Simulation summary

Formula & Symmetry & Case & Method & Remark & Substitution energy [eV] \\
\hline
Ni2Au2In & C2/c & Sn substituting for In, 1 in 6 & PBEsol & - & -0.1 \\
NbO & Pm-3m & Gd substituting for Nb, 1 in 12 & PBEsol & doubtful & -0.2 \\